Simulation summary

* monoclinic NiIrTi2Si2 (space group P21/m), uniaxial [001] strain of -1.5%: PBE energy relative to the unstrained cell 2.565 meV/atom, uniaxial stress, positive in tension -3.654 GPa